DFT results

With PBEsol ΔSCF on r2SCAN+rVV10 geometries, we obtain for an I atom (no bond to the surface; accepting 3 H bonds from O) of reacted SiH2I2 (split into SiH2 (on O and Zr), I (on Zr) and I (with no bond to the surface)) on monoclinic ZrO2(-111) hydroxylated to 4.5 bridged OH groups/nm² (coverage 0.75 per nm²) (remark: its lab check passed, but had no case like this; other products may be lower) an E_B(I 3d5/2) (adsorbate-free surface E_vac = 0, calibrated to one experimental line) of 622.91 eV.

Calculations on an I atom (in HHfI2S; bonded to Hf; one of 2 alike) of the adsorbed product of the step O-HfI3* + H2S → O-HfI2(SH)* + HI (earlier: HfI4 binds at O-H and loses I as HI) on (101) surface of α-cristobalite SiO2 with a single-silanol density of 4.9 nm⁻² (coverage 0.61 per nm²) with HSE06 ΔSCF on r2SCAN+rVV10 geometries (remark: its lab check passed, but had no case like this; the product may have lower forms) yield an E_B(I 3d5/2) (adsorbate-free surface E_vac = 0, calibrated to one experimental line) of 625.23 eV.

Calculations on an I atom (bonded to Si of the surface) of reacted HI (split into I (on Si) and H (on Si)) on Si(100)-p(2×2) (clean, buckled dimers) (coverage 0.85 per nm²) with HSE06 ΔSCF on r2SCAN+rVV10 geometries (remark: its lab check passed, but had no case like this; other products may be lower) yield an E_B(I 3d5/2) (adsorbate-free surface E_vac = 0, calibrated to one experimental line) of 624.52 eV.

Calculations on an I atom (no bond to the surface; accepting 3 H bonds from O) of reacted HI (split into I (with no bond to the surface) and H (on O)) on amorphous Al2O3 with 7.2 OH per nm² (coverage 0.90 per nm²) with HSE06 ΔSCF on r2SCAN+rVV10 geometries (remark: its lab check passed, but had no case like this; one small patch, and a learned potential made the glass; the surface is metastable, as it has a lower form; other products may be lower) yield an E_B(I 3d5/2) (adsorbate-free surface E_vac = 0, calibrated to one experimental line) of 623.97 eV.

Calculations on an I atom (bonded to 3 Ir of the surface) of reacted SiH2I2 (split into HISi (on Ir and O), OH (with O from the slab, with no bond to the surface) and I (on Ir)) on Ir(111), with a quarter layer of O in fcc hollows (2×2) (coverage 0.98 per nm²) with RPBE ΔSCF on r2SCAN+rVV10 geometries (remark: its lab check passed, but had no case like this; other products may be lower) yield an I 3d5/2 core-level binding energy relative to E_F (calibrated against one experimental peak) of 619.47 eV.

With r2SCAN ΔSCF on r2SCAN+rVV10 geometries, we obtain for an I atom (bonded to 3 Cu of the surface; one of 2 alike) of reacted I2 (split into 2 × I (on Cu)) on clean Cu(111) surface (coverage 1.14 per nm²) (remark: its lab check passed, but had no case like this; other products may be lower) an I 3d5/2 core-level binding energy relative to E_F (calibrated against one experimental peak) of 619.39 eV.

With RPBE ΔSCF on r2SCAN+rVV10 geometries, we obtain for an I atom (bonded to 3 Ru of the surface) of reacted HI (split into I (on Ru) and H (on Ru)) on (0001) face of ruthenium with 25% of its hcp hollows filled by oxygen in a 2×2 superstructure (coverage 0.99 per nm²) (remark: its lab check passed, but had no case like this; other products may be lower) an I 3d5/2 core-level binding energy relative to E_F (calibrated against one experimental peak) of 619.78 eV.

With HSE06 ΔSCF on r2SCAN+rVV10 geometries, we obtain for an I atom (bonded to Si; one of 4 alike) of gaseous silicon tetraiodide (SiI4) (isolated molecule) an I 3d5/2 BE (vs. E_vac, one-point calibration to experiment) of 626.53 eV and an I 3d5/2 BE shift (reference: I attached to H in HI vapor) of -1.03 eV.

Calculations on an I atom (bonded to 3 Mo of the surface) of reacted EtI (split into C2H5 (on Mo) and I (on Mo)) on clean Mo(110) surface (coverage 0.89 per nm²) with RPBE ΔSCF on r2SCAN+rVV10 geometries (remark: its lab check passed, but had no case like this; other products may be lower) yield an I 3d5/2 core-level binding energy relative to E_F (calibrated against one experimental peak) of 620.20 eV.

With r2SCAN ΔSCF on r2SCAN+rVV10 geometries, we obtain for an I atom (bonded to 3 Rh of the surface; one of 3 alike) of reacted SiI4 (split into ISi (on Rh) and 3 × I (on Rh)) on bare Rh(111) (coverage 1.01 per nm²) (remark: its lab check passed, but had no case like this; other products may be lower) an I 3d5/2 core-level binding energy relative to E_F (calibrated against one experimental peak) of 619.67 eV.